{"compound": "AlB2-type NbB2", "space_group": "P6/mmm", "method": "derived from r2SCAN, and from the RPA on the lowest face (on RPBE's orbitals, with r2SCAN's relaxation)", "ratio of shear modulus times atomic spacing to surface energy by the RPA": 20.6}
{"compound": "ScVRu2", "space_group": "Fm-3m", "method": "derived from r2SCAN, and from the RPA on the lowest face (on RPBE's orbitals, with r2SCAN's relaxation)", "ratio of shear modulus times atomic spacing to surface energy by the RPA": 8.8}
{"compound": "ScNi", "space_group": "Pm-3m", "method": "derived from r2SCAN, and from the RPA on the lowest face (on RPBE's orbitals, with r2SCAN's relaxation)", "ratio of shear modulus times atomic spacing to surface energy by the RPA": 7.7}